When K on Zn's site in wurtzite ZnO [P63mc] (charge -1, no free-carrier scattering, 1e20 defects/cm³, averaged over directions) is calculated with HSE06 (partly with r2SCAN force constants) + T-matrix and Boltzmann transport (remark: the same calculation in r2SCAN missed its lab check on dopants that give free carriers; the defect's scattering is probably a little low), the lattice thermal conductivity at 200 K is 51.0 W/(m K), the lattice thermal conductivity at 400 K is 26.1 W/(m K) and the lattice thermal conductivity at 600 K is 17.3 W/(m K).
When B replacing N (B_N) in wurtzite GaN [P6_3mc, No. 186] (q = -1, S = 1/2, no electron-phonon scattering, defect density 1e20 cm⁻³, orientational average) is calculated with PBEsol (partly with r2SCAN force constants) + T-matrix and Boltzmann transport (remark: the same calculation in r2SCAN missed its lab check on dopants that give free carriers; the defect's scattering is probably a little low; leaves out scattering by the defect's spin or reorientation; the change in the bonds probably reaches beyond the atoms calculated; from a small supercell, whose images affect the defect strongly), the lattice thermal conductivity at 200 K is 130 W/(m K), the lattice thermal conductivity at 400 K is 79.8 W/(m K) and the lattice thermal conductivity at 600 K is 59.1 W/(m K).
When a vacancy on Sb's site in zinc-blende GaSb [F-43m] (charge +3, no free-carrier scattering, 1e20 defects/cm³) is calculated with r2SCAN + T-matrix and Boltzmann transport (remark: this method missed its lab check on dopants that give free carriers; the defect's scattering is probably a little low; a lower structure may have been missed; this charge state may not be the stable one), the lattice thermal conductivity at 200 K is 11.8 W/(m K), the lattice thermal conductivity at 400 K is 7.94 W/(m K) and the lattice thermal conductivity at 600 K is 6.13 W/(m K).
When Mn replacing Ga (Mn_Ga) in corundum-type Ga2O3 (orientation-averaged, defect charge +1, spin moment 3 μB, concentration 1·10²⁰ cm⁻³, neglecting scattering by free electrons and holes) is calculated with r2SCAN + T-matrix and Boltzmann transport (remark: this method missed its lab check on dopants that give free carriers; the defect's scattering is probably a little low; leaves out scattering by the defect's spin or reorientation), the lattice thermal conductivity at 200 K is 26.6 W/(m K), the lattice thermal conductivity at 400 K is 11.4 W/(m K) and the lattice thermal conductivity at 600 K is 7.41 W/(m K).